Computed values

With r2SCAN, we obtain for an O atom (bonded to 1 In, 2 Ga and 1 Zn; to 1 In and 2 Ga without the defect; 3.36 Å from the defect) at an O vacancy holding two H (charge +2; as one H on metal and a hydroxyl; the missing O was bonded to 2 In, 1 Ga and 1 Zn; nearest metals Ga at 1.7 Å, Zn at 2.2 Å, In at 2.3 Å, In at 2.3 Å and In at 3.7 Å) in a-InGaZnO4 (cooling rate 270 K/ps) (remark: not checked against measurements; a learned potential made the glass; without the cell's charged background, about 0.2 eV higher per unit of positive charge; with the core hole its sign may differ) an O 1s binding energy shift without final-state effects, relative to the O average in the defect-free film of 0.32 eV and an initial-state O 1s core-level binding energy shift relative to the same atom in the defect-free structure of 0.23 eV.

Calculations on an O atom (bonded to 1 Ga and 2 Zn; 3.27 Å from the defect) at interstitial H (charge +1; as a hydroxyl; nearest metals Ga at 2.4 Å, Ga at 2.6 Å, In at 2.8 Å, Zn at 3.1 Å and In at 3.3 Å) in amorphous In-Ga-Zn oxide (In:Ga:Zn = 1:1:2) with r2SCAN (remark: not checked against measurements; a learned potential made the glass; without the cell's charged background, about 0.2 eV higher per unit of positive charge; with the core hole its sign may differ) yield an O 1s binding energy shift without final-state effects, relative to the O average in the defect-free film of -0.20 eV and an initial-state O 1s core-level binding energy shift relative to the same atom in the defect-free structure of 0.08 eV.

With r2SCAN, we obtain for an O atom (bonded to 4 In; 3.68 Å from the defect) at interstitial H (charge -1; as a hydroxyl; nearest metals In at 2.7 Å, In at 2.8 Å, In at 2.9 Å, Ga at 2.9 Å and Zn at 3.1 Å) in amorphous indium gallium zinc oxide with an atomic ratio of In:Ga:Zn = 3:1:1 (remark: not checked against measurements; a learned potential made the glass; it may ionize in a larger cell; metals trap two of the electrons, and in HSE06 such forms are almost never as stable as charge +1; includes a lasting rearrangement of the glass; without the cell's charged background, about 0.2 eV higher per unit of positive charge; with the core hole its sign may differ) an O 1s binding energy shift without final-state effects, relative to the O average in the defect-free film of 0.03 eV and an initial-state O 1s core-level binding energy shift relative to the same atom in the defect-free structure of 0.18 eV.

With r2SCAN, we obtain for an O atom (bonded to 3 Ga; 3.98 Å from the defect) at an O vacancy (charge 0; the missing O was bonded to 3 Ga; nearest metals Ga at 1.4 Å, Ga at 1.6 Å, Ga at 2.3 Å, Zn at 3.2 Å and Ga at 3.3 Å) in non-crystalline Ga-Zn oxide of metal composition Ga:Zn = 2:1 (remark: not checked against measurements; a learned potential made the glass; with the core hole its sign may differ) an O 1s binding energy shift without final-state effects, relative to the O average in the defect-free film of 0.86 eV and an initial-state O 1s core-level binding energy shift relative to the same atom in the defect-free structure of 0.44 eV.

With r2SCAN, we obtain for an O atom (bonded to 3 In and 1 Ga; 2.93 Å from the defect) at an O vacancy holding one H (charge +1; as H on metal; the missing O was bonded to 2 In and 1 Ga; nearest metals Ga at 1.6 Å, In at 2.1 Å, In at 2.9 Å, In at 3.1 Å and Ga at 3.2 Å) in amorphous In-Ga-Zn oxide (In:Ga:Zn = 4:2:3) (remark: not checked against measurements; a learned potential made the glass; without the cell's charged background, about 0.2 eV higher per unit of positive charge; with the core hole its sign may differ) an O 1s binding energy shift without final-state effects, relative to the O average in the defect-free film of 0.37 eV and an initial-state O 1s core-level binding energy shift relative to the same atom in the defect-free structure of -0.05 eV.

With r2SCAN, we obtain for an O atom (bonded to 1 In, 1 Ga and 2 Zn; 3.61 Å from the defect) at interstitial H (charge +1; as a hydroxyl; nearest metals Zn at 2.3 Å, Zn at 2.3 Å, In at 2.6 Å, Ga at 2.8 Å and In at 3.0 Å) in amorphous indium gallium zinc oxide with an atomic ratio of In:Ga:Zn = 2:1:1 (remark: not checked against measurements; a learned potential made the glass; without the cell's charged background, about 0.2 eV higher per unit of positive charge; with the core hole its sign may differ) an O 1s binding energy shift without final-state effects, relative to the O average in the defect-free film of 0.71 eV and an initial-state O 1s core-level binding energy shift relative to the same atom in the defect-free structure of 0.15 eV.

With r2SCAN, we obtain for an O atom (neighbours Zn at 1.91 Å (which has 4 O), Zn at 1.93 Å (4 O), Zn at 2.01 Å (4 O), Ga at 2.23 Å (5 O)) in amorphous indium gallium zinc oxide with an atomic ratio of In:Ga:Zn = 1:3:2 (defect-free, melt-quenched sample 5) (remark: not checked against measurements; a learned potential made the glass) an O 1s binding energy shift without final-state effects, relative to the O average in the defect-free film of -0.32 eV.

Calculations on an O atom (bonded to 2 In, 1 Ga and 1 Zn; 3.47 Å from the defect) at an O vacancy holding one H (charge -1; as H on metal; the missing O was bonded to 2 In and 2 Zn; nearest metals In at 2.2 Å, In at 2.2 Å, Zn at 2.5 Å, Zn at 2.9 Å and Zn at 3.0 Å) in amorphous In-Ga-Zn oxide (In:Ga:Zn = 2:1:2) with r2SCAN (remark: not checked against measurements; a learned potential made the glass; it may ionize in a larger cell; metals trap two of the electrons, and in HSE06 such forms are almost never as stable as charge +1; includes a lasting rearrangement of the glass; without the cell's charged background, about 0.2 eV higher per unit of positive charge; with the core hole its sign may differ) yield an O 1s binding energy shift without final-state effects, relative to the O average in the defect-free film of 0.71 eV and an initial-state O 1s core-level binding energy shift relative to the same atom in the defect-free structure of 0.35 eV.